Simulation summary

compound & symmetry & case & method & distance from Cl to its nearest atom (in the bulk, charge +1) [Å] & Löwdin charge of Cl (in the bulk, charge +1) [e] \\
\hline
elemental silicon & Fd$\bar{3}$m, cubic & Cl_i at the core of the undissociated 60° dislocation, Burgers vector 1/2⟨110⟩, line along ⟨110⟩, glide plane (111), core structure: glide set, with a 5/7 ring and its core atoms paired along the line, one defect per 15.4 Å of line & r2SCAN & 2.14 & 0.00 \\